First-principles data

PBE0 gives TiHfGeSiO$_{8}$ (space group Pm) (remark: doubtful: it includes the strain energy of another functional's geometry) a mixing energy relative to HfGe$_{2}$SiO$_{8}$ and HfTi$_{2}$SiO$_{8}$ in the Pm structure of -1.921 meV atom⁻¹.